* ferroelectric LiNbO3 (space group R3c), Ce on Li's site: DFT (r2SCAN) (remark: this charge state isn't settled) μ_Ce in the PAW sphere at defect charge state q = +2 0.77 μ_B, μ_Ce in the PAW sphere at defect charge state q = -2 0.77 μ_B